We ran B1WC on Ba<sub>4</sub>SrCaN<sub>2</sub>Bi<sub>2</sub> (Cmmm) (remark: doubtful: it includes the strain energy of another functional's geometry) and found that its mixing enthalpy with respect to P4/mmm Ba<sub>2</sub>SrNBi and P4/mmm Ba<sub>2</sub>CaNBi is -1.448 meV atom⁻¹.